Simulation summary

rev-vdW-DF2 on r2SCAN+rVV10 geometries gives one Xe atom in glassy GeS<sub>2</sub> (at the bottleneck in one periodic cell, closest contact 3.30 Å between Xe of the gas and S of the glass, opening centred 2.59 Å from the nearest atom of the undisturbed structure) (remark: not checked against measurements; a learned potential made the glass; the top is approximate, as no saddle converged) a barrier to permeation (highest point of the easiest path through the glass, relative to the free gas) of 0.77 eV and a barrier to diffusion (highest point of the easiest path through the glass, relative to the lowest site) of 0.76 eV.

harmonic transition-state theory on optB88-vdW//rev-vdW-DF2 gives the reaction SiH3CH3* → SiH2CH3* + H* on Si-terminated IrSi(011) (axes b < a < c) precovered with 4.4 PF3 per nm² (cell cross-section 1.57 nm^2) (remark: the same calculation in rev-vdW-DF2 missed its lab check on clean surfaces' barriers) a log10 of the forward rate constant in s⁻¹ (200 °C) of 7.7, a log10 of the forward rate constant in s⁻¹ (300 °C) of 8.2, a log10 of the forward rate constant in s⁻¹ (400 °C) of 8.5 and a log10 of the backward rate constant in s⁻¹ (300 °C, per site at unit coverages) of 7.1.

HSE gives Si on P's site in InAl3P4 (P-43m) (an ordered alloy, with the pure elements as reservoirs) (remark: not checked against measurements) a formation energy with Fermi level in mid gap of 2.29 eV, a most stable charge with Fermi level in mid gap of -1 e, a formation energy with Fermi level at valence band top (charge +1) of 2.61 eV, a formation energy with Fermi level at valence band top (charge 0) of 2.81 eV and a formation energy with Fermi level at valence band top (charge -1) of 3.49 eV.

r2SCAN+rVV10 predicts that the reaction SnH2* → SnH* + H* (decomposition of an adsorbed fragment; the group's H moves to a surface Ge atom that is bonded to its site) bridging neighbouring atoms of two dimers in one row (Ge and Ge) on Si(001)-2×1 topped by a layer of Ge and otherwise clean (slab area 2.36 nm² per cell) (remark: its k-points omit Γ, so the gap may be too wide; the reference surface relaxed to a lower form) has a highest occupied level of the slab (before the step, relative to vacuum) of -5.21 eV and a lowest unoccupied level of the slab (before the step, relative to vacuum) of -4.41 eV.

GGA-PBEsol predicts that a (111)-oriented rock-salt MgO/ZnO superlattice (stress-free R-3m phase, 1/1 cation-plane repeat, pseudocubic a ≤ b ≤ c, monodomain, clamped (constant strain) at 0 K) (remark: not checked against measurements; r2SCAN+rVV10 misses the rise in permittivity seen in real (Be,Mg)O films) has a lowest principal static permittivity of 14.7, a middle principal static permittivity of 17.4 and a highest principal static permittivity of 17.4.

transition-state theory on r2SCAN+rVV10 predicts that one H2O molecule in glassy GeSe (at the bottleneck in one periodic cell, closest contact 2.06 Å between H of the gas and Se of the glass, opening centred 1.98 Å from the nearest atom of the undisturbed structure) (remark: not checked against measurements; a learned potential made the glass; a lower path may be missing; uncertain by an order of magnitude or more; a real film may be far more permeable) has a log10 of the permeability in mol/(m s Pa) (that cell's, dilute gas, 200 °C) of -22.5 and a log10 of the permeability in mol/(m s Pa) (that cell's, dilute gas, 400 °C) of -20.4.

r2SCAN+rVV10 predicts that Zn_1 on clean MgO(100) (remark: this method missed its lab check on metal adatoms) has an adsorption energy from the free atom (negative if bound) of -0.297 eV.

r2SCAN+rVV10//rev-vdW-DF2 gives the reaction SiHCl3* → SiHCl2* + Cl* on Ni/Si-terminated NiSi(111) precovered with 1.3 iPr-amd per nm² (1.54 nm² cell, iPr-amd: N,N'-diisopropylacetamidinate) (remark: the same calculation in rev-vdW-DF2 missed its lab check on clean surfaces' barriers; a lower path, on which other bonds change too, may exist; the clean surface was searched harder than the layer; the clean surface's cell may differ in width) an energy of the transition state less that on the clean surface, both relative to the gas of 0.57 eV.

r2SCAN+rVV10//rev-vdW-DF2 predicts that the reaction SiHCH3* → SiCH3* + H* on Si/Ti-terminated Ti5Si3(0001) (remark: the same calculation in rev-vdW-DF2 missed its lab check; run without spin, with rev-vdW-DF2's change with spin added; the program warned about an electronic state; the barrier may be too low, as DFT didn't follow the whole path) has an activation barrier from the adsorbed reactant of 0.35 eV.

rev-vdW-DF2 predicts that Mo–Cl bond scission in surface-bound Mo((CH<sub>3</sub>)<sub>3</sub>CN)2Cl<sub>2</sub>, yielding Mo((CH<sub>3</sub>)<sub>3</sub>CN)2Cl* and Cl*, on a (110) molybdenum surface with 14.3 coadsorbed Al atoms per nm² (cell cross-section 1.75 nm^2) has a Mo-Cl distance in the transition state (breaking bond) of 3.00 Å, a magnitude of the transition state's imaginary frequency (rigid slab) of 32 cm-1, a net Bader charge on the adsorbate in the transition state of -2.52 e and a zero-point correction to the forward barrier of -0.01 eV.

r2SCAN ΔSCF on r2SCAN+rVV10 geometries gives a surface Si atom (bonded to 3 O, and to N of the adsorbate; 1.5 Å below the adsorbate-free surface's top heavy atom) beside reacted atomic N (turned into CH3N (with CH3 from the slab, on Si)) on amorphous SiO2 with 4.1 Si-CH3 per nm² (coverage 0.69 per nm²) (remark: its lab check passed, but had no case like this; one small patch, and a learned potential made the glass; other products may be lower) a core-level Si 2p3/2 binding energy (from the vacuum level of the adsorbate-free surface, calibrated to one measured line) of 107.69 eV, a core-level Si 2p3/2 binding-energy shift (relative to the substrate's own line) of -0.40 eV, an initial-state part of the Si 2p3/2 shift (relative to the substrate's own line) of -0.38 eV and a final-state (screening) part of the Si 2p3/2 shift (relative to the substrate's own line) of -0.02 eV.

DD-r2SCAN predicts that a titanium interstitial defect (Ti<sub>i</sub>) in rutile GeO<sub>2</sub> (P4<sub>2</sub>/mnm, No. 136) (lowest-energy structure on the migration pathway) (remark: not checked against measurements) has a relaxation volume (charge +2, Fermi level at the valence band top) of 26.1 Å³ and a relaxation volume (charge +2, Fermi level at the conduction band bottom) of 42.8 Å³.